Crystal & Symmetry & Method & Result \\
\hline
Ni12ZnGa3 & P4/mmm & DFT (r2SCAN) & product of resistivity and electron mean free path along the least favourable axis 17.1 ×10⁻¹⁶ Ω m²; transport spin polarization 16 % \\
intermetallic Sr$_2$RhPdIn$_4$ & Amm2 & DFT (r2SCAN) & product of resistivity and electron mean free path along the least favourable axis 22.8 ×10⁻¹⁶ Ω m² \\
intermetallic V$_8$Ga & I4/mmm & DFT (r2SCAN) & product of resistivity and electron mean free path along the least favourable axis 20.3 ×10⁻¹⁶ Ω m² \\
Ti2TaS6 & P-31m & r2SCAN+rVV10 & product of resistivity and electron mean free path along the least favourable axis 118 ×10⁻¹⁶ Ω m² \\